DFT results

formula	space group	functional	result	lab value
Ti7Al13	P4/mmm	r²SCAN	density 3.62 g/cm³; energy above competing phases 63 meV/atom; cohesive energy 4.38 eV/atom; states at Fermi level 0.48 per eV per atom	-
Li2SiSe2S	Cmc21	r²SCAN	density 2.95 g/cm³; energy above competing phases 15 meV/atom; cohesive energy 3.70 eV/atom	-
PbFe7(SO4)8(OH)7·H2O	P1, #1	r2SCAN+U+rVV10	density 3.61 g/cm³; energy above competing phases 21 meV/atom	-
Ga3SiCN3	Pm	r²SCAN	density 5.48 g/cm³; energy above competing phases 52 meV/atom; cohesive energy 4.99 eV/atom	-
CoIr3Be4	Im-3m	r²SCAN	density 13.34 g/cm³; energy above competing phases 31 meV/atom; cohesive energy 5.65 eV/atom; states at Fermi level 0.68 per eV per atom	-
Nd6C5O6	P-1, #2	r²SCAN	density 6.07 g/cm³	-
Sn3Mg2CaBa3	P4/nmm, #129	r²SCAN	density 4.51 g/cm³; energy above competing phases 18 meV/atom; cohesive energy 3.10 eV/atom; states at Fermi level 0.07 per eV per atom	-
InNaN	P6_3/mmc, #194	r²SCAN	density 4.32 g/cm³; energy above competing phases 146 meV/atom; cohesive energy 2.80 eV/atom; states at Fermi level 0.24 per eV per atom	-
Hg2GeTe4	I-4, #82	r2SCAN+rVV10	density 7.17 g/cm³; energy above competing phases -17 meV/atom; cohesive energy 2.35 eV/atom	-
Co27Mn26Lu	Pm-3m, #221	r²SCAN	density 8.31 g/cm³; energy above competing phases 103 meV/atom; cohesive energy 4.09 eV/atom; states at Fermi level 0.77 per eV per atom	-
Cs2SiTe3	P42/m	r2SCAN+rVV10	density 4.02 g/cm³; energy above competing phases 35 meV/atom; cohesive energy 3.12 eV/atom	-
SnTi3O8	Pmma, #51	r2SCAN+U	density 4.49 g/cm³; energy above competing phases 37 meV/atom	-
Pt2Te3S	P-3m1, #164	r2SCAN+rVV10	density 9.57 g/cm³; energy above competing phases 75 meV/atom; cohesive energy 4.16 eV/atom; states at Fermi level 0.38 per eV per atom	-
orthorhombic tungsten(IV) oxide	-	r2SCAN+U	density 10.94 g/cm³	WO2 (monoclinic, P21/c): density 10.8 g/cm³ (298 K)
CuAu-ordered copper aluminium disulphide	-	r²SCAN	density 3.50 g/cm³; energy above competing phases 13 meV/atom; cohesive energy 4.31 eV/atom	CuAlS2 (chalcopyrite, I-42d): density 3.47 g/cm³
zinc selenate	I-4, #82	r²SCAN	density 3.45 g/cm³; energy above competing phases 27 meV/atom; cohesive energy 3.54 eV/atom	-